Calculated properties

compound & case & method & remark & result \\
\hline
bare Mo(110) surface & reaction SiMe3* → SiMe2* + Me* (further dissociation; following SiMe3(NMe2) → SiMe3* + NMe2*; the grafted Si is bonded to three Mo of the surface), 1.12 nm² simulation cell & RPBE//r2SCAN+rVV10 & not checked against measurements & reaction energy (negative = exothermic) 0.18 eV; ΔE to the best-site product found -0.15 eV \\
CH₃CH(ads) → CH₂CH(ads) + H(ads) on Si-terminated PtSi(011) (axes b < a < c) & - & r2SCAN+rVV10//rev-vdW-DF2 & not checked against measurements & ΔE_r (each adsorbed species calculated separately) -0.64 eV \\
reaction Ti(CH3)2Cp2* → Ti(cyclo[CCHCHCHCH])(CH3)2(Cp)* + H* on Si-terminated C54-TiSi2(111) & - & optB88-vdW//rev-vdW-DF2 & this method puts whole depositions too far uphill & ΔE_r (each adsorbed species calculated separately) -0.21 eV \\
the reaction cyclo[C(CH2CH3)(SiI)CHCHCHCH]* → (EtCp)* + SiI* on Si-terminated CoSi2(111) & - & optB88-vdW//rev-vdW-DF2 & not checked against measurements & ΔE_r (each adsorbed species calculated separately) 0.02 eV \\